Computed values

- CaAl2S4 (calcium thioaluminate) in P2/c: DFT-r2SCAN density 2.60 g/cm³, cohesive energy 4.58 eV/atom
- MgCN2 (magnesium cyanamide) in C2/m: a fit to the RPA's screening (on r2SCAN's bands) inverse range of the screening 1.35 Å⁻¹
- K8Sr2Re3O12(AsO4)3 in P3: DFT-HSE06 energy of formation -1.88 eV/atom
- PtHf2S5 in Cmcm: r2SCAN+rVV10 volume 21.7 Å³/atom
- Y2Rh3AuCd2 (001) surface in P-4m2: r2SCAN+rVV10 work function 4.24 eV
- Fe2AlMoO6 in R3: r2SCAN+U gain of a spin spiral over the lowest collinear order 3.4 meV per magnetic atom, twist of the spin spiral 150 ° per nm, period of the spin spiral 24 Å, angle from collinear of the spiral's nearest spins that turn 77 °
- Cu3Te in P-3m1: the learned potential PET-MAD, at its own relaxed structure and not DFT's volume in a learned potential, at its own relaxed structure 18.80 Å³ per atom, formation energy in a learned potential, at its own relaxed structures 0.122 eV per atom, energy above rivals in a learned potential, at its own relaxed structures 176 meV per atom
- Ag2GeS3 in Cmc2_1: DFT-r2SCAN net moment 0.00 μB/atom
- LiLa2Cr3O6(CO3)2 in P-1: DFT-r2SCAN volume 11.3 Å³/atom
- CsNaMn2P2 in P4/nmm: r2SCAN+rVV10 volume 22.4 Å³/atom
- Sc2Cr3O12 (scandium chromate) in P-3: DFT-r2SCAN (remark: the magnetic order is undecided) net moment 0.04 μB/atom
- YGaO2 in P3m1: DFT-r2SCAN density 5.54 g/cm³, energy above competing phases 89 meV/atom, cohesive energy 5.95 eV/atom, states at Fermi level 0.07 per eV per atom
- CuMn2AlTe4 in I-42m: DFT-r2SCAN bulk modulus 47 GPa
- V3Tc3MnRu in R-3m: r2SCAN+rVV10 energy above competing phases 25 meV/atom, states at Fermi level 0.47 per eV per atom
- Sc3BSe6 in P1: r2SCAN+rVV10 density 4.45 g/cm³, energy above competing phases 47 meV/atom, cohesive energy 5.00 eV/atom, states at Fermi level 0.07 per eV per atom
- Cu5FeGa6O13 in P-6m2: r2SCAN+U energy of formation -1.62 eV/atom